First-principles data

| formula | case | method | remark | infrared intensity (per cell, field normal to the surface) [km/mol] |
|---|---|---|---|---|
| a-SiO2 (4.1 OH/nm²) | band of the rock of CH3 bonded to O (mixed with the O-C stretch of CH3 bonded to O; 5 modes per cell) at the reacting site after the step O-H* + O-Hf(OMe)3* → (O)2Hf(OMe)2* + MeOH (earlier: Hf(OMe)4 monomer binds at O-H and loses OMe as MeOH), lateral cell size 1.5 nm² | rev-vdW-DF2 | not checked against measurements; one small patch, and a learned potential made the glass; the product may have lower forms | 43 |